With DFT-r2SCAN, we obtain for L12 ZrRh₃ (element: Rh) a binding energy Eb of the least strongly bound rhodium atom of 2.31 eV, a negative of the relaxation volume of the lowest-energy Rh vacancy of 4.4 Å^3 and a ΔM_tot of the cell on removal of one Rh atom of 0.00 μB.